SrBi2Se4, two-dimensional (2D) nanosheet by revPBE+D3 -> E_vac − E_CBM 4.83 eV
InGe2SbS5, two-dimensional (2D) nanosheet, both in-plane lattice constants changed by +1.2% by r2SCAN (remark: doubtful) -> E_vac − E_CBM 4.68 eV
dibismuth triselenide, two-dimensional (2D) nanosheet by rev-vdW-DF2 -> E_vac − E_CBM 5.25 eV
InGaTe2, sheet by r²SCAN+D4 (remark: doubtful) -> E_vac − E_CBM 3.90 eV
hafnium(IV) sulfide, two-dimensional (2D) nanosheet, +4% uniaxial strain along the shortest lattice vector by LDA -> E_vac − E_CBM 5.51 eV
WMoTe4, two-dimensional (2D) nanosheet by PBE -> E_vac − E_CBM 3.70 eV
Hf2SnS5Se, two-dimensional (2D) nanosheet by HSE06 -> E_vac − E_CBM 5.27 eV
W2TiS5Se, two-dimensional (2D) nanosheet by LDA (remark: doubtful) -> E_vac − E_CBM 5.98 eV
Mo2Te3S, two-dimensional (2D) nanosheet by HSE06@PBE (remark: doubtful) -> E_vac − E_CBM 3.35 eV
SnPtS2Se2, two-dimensional (2D) nanosheet, both in-plane lattice constants changed by +1.2% by RPBE (remark: doubtful) -> E_vac − E_CBM 4.81 eV
stannic selenide, two-dimensional (2D) nanosheet, +1.2% in-plane uniaxial strain perpendicular to the shortest lattice vector by HSE06@PBE -> E_vac − E_CBM 5.16 eV
GeSnS2Se2, two-dimensional (2D) nanosheet, both in-plane lattice constants changed by +1.2% by PBEsol -> E_vac − E_CBM 5.64 eV